## atomic H adsorbed on Al-terminated γ-TiAl(110) precovered with 3.7 CH3CH(CH3)O per nm², 1.37 nm² cell
rev-vdW-DF2 results
remark: the search may have missed a lower arrangement of the layer
net Bader charge of the adsorbate: -0.79 e
adsorbate-induced work function change: -0.04 eV
wavenumber of the stiffest harmonic adsorbate mode: 1212 1/cm

## C2 adsorbed at 19.1 Si nm⁻² precoverage on the Ni-terminated δ-Ni₂Si(100) surface (axes b<a<c), periodic surface cell of 1.05 square nanometres
rev-vdW-DF2 results
remark: the surface itself rearranges; the layer rearranges into a lower form than its reference; an adsorbed state may be short-lived
net Bader charge of the adsorbate: -3.32 e
adsorbate-induced work function change: 0.25 eV
wavenumber of the stiffest harmonic adsorbate mode: 1038 1/cm

## Ru(cymene)(chd) adsorbed on Ru(10-15) precovered with 0.6 cymene per nm², 1.69 nm² cell, chd: 1,3-cyclohexadiene, cymene: p-cymene
rev-vdW-DF2 results
remark: an adsorbate's ring lies on the surface, and has nearly left its metal; it may split as it lands; the search may have missed a lower arrangement of the layer
net Bader charge of the adsorbate: -0.86 e
adsorbate-induced work function change: -0.59 eV
wavenumber of the stiffest harmonic adsorbate mode: 3060 1/cm

## SiH3(NMe2) adsorbed on 4H-SiC(000-1), with one H on each top C atom, 1.02 intact molecules per nm²
r2SCAN+rVV10 results
net Bader charge of the adsorbate: 0.00 e
VL shift upon adsorption: -0.08 eV

## ZnEt2 adsorbed on Cu(100), with half a layer of Cl in fourfold hollows (c(2×2)), 0.99 intact molecules per nm²
r2SCAN+rVV10 results
net Bader charge of the adsorbate: 0.03 e
work function shift upon adsorption: -0.05 eV

## HI on Mo(110) with 2.7 preadsorbed CH₂CHCH₂ per nm², periodic surface cell of 1.12 square nanometres
rev-vdW-DF2 results
net Bader charge of the adsorbate: -0.27 e
adsorbate-induced work function change: 0.03 eV
wavenumber of the stiffest harmonic adsorbate mode: 1176 1/cm

## SiH4 adsorbed on Ir(211) precovered with 1.6 acac per nm², 1.82 nm² cell, acac: acetylacetonate
rev-vdW-DF2 results
remark: the layer rearranges into a lower form than its reference; it may split as it lands; the search may have missed a lower arrangement of the layer
net Bader charge of the adsorbate: 0.01 e
adsorbate-induced work function change: 0.07 eV
wavenumber of the stiffest harmonic adsorbate mode: 2191 1/cm

## NiCp(NO) adsorbed on Al/Ni-terminated NiAl(110) precovered with 4.3 C2H5 per nm², periodic surface cell of 0.94 square nanometres
rev-vdW-DF2 results
remark: the layer rearranges into a higher form than its reference, and a lower one may exist
net Bader charge of the adsorbate: -1.69 e
adsorbate-induced work function change: -0.56 eV
wavenumber of the stiffest harmonic adsorbate mode: 3166 1/cm